1. C15 YbCo2: r2SCAN computed band gap 0.00 eV
2. rhombohedral Zn2InCr3S8 (R-3m): r2SCAN elastic constant (C11) 153 GPa, elastic constant (C12) 58.3 GPa, elastic constant (C13) 54.8 GPa, elastic constant (C33) 162 GPa, elastic constant (C44) 37.7 GPa, elastic constant (C14) 9.2 GPa
3. hexagonal Mg2CuZn3 (P63/mmc): r2SCAN unscreened plasma energy of free electrons 6.53 eV, least unscreened plasma energy over polarisations 5.99 eV, lowest plasmon 12.34 eV, plasmonic quality −ε1/ε2 at 633 nm 0.84, sunlight absorbed by an opaque piece 23 %, daylight through a 10 nm film 16 %
4. rhombohedral FrK(ClO4)2 (R-3m): r2SCAN distance to the next valence band 0.00 eV
5. trigonal RbNaUCl6 (P-31c): r2SCAN+U electrons per atom (filled shells, Rb 4p) 6.0, band centre from the valence band top (filled shells, Rb 4p) -9.58 eV, electrons per atom (filled shells, U 6d) 2.1, electrons per atom (filled shells, U 5f) 2.7, band centre from the valence band top (filled shells, U 5f) -0.76 eV, electrons per atom (filled shells, Cl 3p) 5.4
6. rhombohedral Hf3Pd2Zn7 (R-3m): r2SCAN net magnetic moment 0.18 μB per atom
7. SrPt (Pnma): r2SCAN states at Fermi level with spin-orbit coupling 0.09 per eV per atom
8. Sr3CaY3Te8 (R-3m): r2SCAN+rVV10 formation energy -1.82 eV per atom
9. Ba2GdO4 (I4/mmm): r2SCAN volume 18.5 Å³ per atom
10. Rh3B (Cmcm): r2SCAN elastic constant (C44) 71.3 GPa, elastic constant (C55) 91.5 GPa, elastic constant (C66) 75.6 GPa
11. tetragonal ordered SrMg0.5Zn1.5Ag2 (P-4m2): r2SCAN interband ε2 (0.5 eV) 89, interband ε2 (0.75 eV) 50, interband ε2 (1 eV) 40, interband ε2 (1.25 eV) 30, interband ε2 (1.5 eV) 16, interband ε2 (2 eV) 8.3
12. rhombohedral Y2FeB (R3m): r2SCAN+rVV10 mean Bader basin volume (Y) 23.9 Å³, mean Bader basin volume (Fe) 18.8 Å³, mean Bader basin volume (B) 14.6 Å³